Simulation summary

formula  space group  system  functional  remark  result
IrCuAl2  Cmme  Sn substituting for Al (12-fold site), 1 in 24  vdW-DF3-opt1  -  N(E) within ~0.4 eV of EF 0.148 states/eV per atom
La₈PtPd₅ intermetallic  #82  -  r2SCAN+SOC  -  N(E) within ~0.4 eV of EF 0.942 states/eV per atom
TiNb₂AlC₃ (titanium niobium aluminum carbide)  #160  -  r²SCAN  -  N(E) within ~0.4 eV of EF 0.425 states/eV per atom
La₂ScPt₃Si₄ (lanthanum scandium platinum silicide)  #115  neutral antisite Sc on the Pt sublattice (5-fold site), 30-atom cell  HSE  -  N(E) within ~0.4 eV of EF 0.327 states/eV per atom
Sr2Ga2Ge  C2/m  neutral Ge vacancy, 30-atom cell  HSE12s  -  N(E) within ~0.4 eV of EF 0.396 states/eV per atom
Ba2SrIn  P4/mmm  -  HSE  -  N(E) within ~0.4 eV of EF 0.815 states/eV per atom; GH 9.39 GPa; aggregate Young's modulus Y (VRH) 23.00 GPa; C11 27.47 GPa; C12 8.83 GPa; C13 9.83 GPa
Ti4CoBi2  C2/c  neutral Co vacancy, 28-atom cell  HSE  -  N(E) within ~0.4 eV of EF 0.604 states/eV per atom
Ba₃Fe₂ZnO₉ (barium iron zinc oxide)  #164  -  vdW-DF2  -  N(E) within ~0.4 eV of EF 0.322 states/eV per atom; spin polarization near the Fermi level -27.58 %; max. atomic spin moment ms 2.209 Bohr magnetons
ordered FeIrMnAl₀.₅Ga₀.₅  #115  -  GGA-PBEsol  -  N(E) within ~0.4 eV of EF 0.942 states/eV per atom; spin polarization near the Fermi level -15.41 %; max. atomic spin moment ms 2.806 Bohr magnetons; magnetocrystalline anisotropy energy E_MCA (positive favors an easy axis) 0.001 meV/atom; magnetocrystalline anisotropy constant K (K > 0 for an easy axis) 0.016 MJ/m³; orbital moment of the most magnetic element 0.054 Bohr magnetons
RhCo₇ intermetallic  #187  Ir dopant on a Co site (site 1 of 3), 1 in 21  GGA-PBEsol  -  N(E) within ~0.4 eV of EF 1.193 states/eV per atom; spin polarization near the Fermi level -15.79 %; net magnetic moment of the simulation cell (spin only) 34.27 Bohr magnetons; max. atomic spin moment ms 1.728 Bohr magnetons
Ti2WRu  P4/mmm  Pd substituting for Ru, 10% Pd  r2SCAN+SOC  -  N(E) within ~0.4 eV of EF 0.744 states/eV per atom
TiW₂ intermetallic  #139  neutral O interstitial, 27-atom cell  mBEEF  -  N(E) within ~0.4 eV of EF 0.753 states/eV per atom
SnGe  Cm  neutral Sn vacancy (next to 3 Ge and 1 Sn), 36-atom cell  HSE  doubtful: a label or description may not fit the structure that was computed  N(E) within ~0.4 eV of EF 0.183 states/eV per atom
Sc₈SnSb₅ (scandium tin antimonide)  #82  neutral Ar interstitial, 28-atom cell  r²SCAN  -  N(E) within ~0.4 eV of EF 0.828 states/eV per atom
Ru2O5  C2/c  Cl substituting for O (site 3 of 3), 1 in 20  r²SCAN  -  N(E) within ~0.4 eV of EF 0.625 states/eV per atom
Pt6Cu5Al  Cmmm  -  HSE  -  N(E) within ~0.4 eV of EF 0.327 states/eV per atom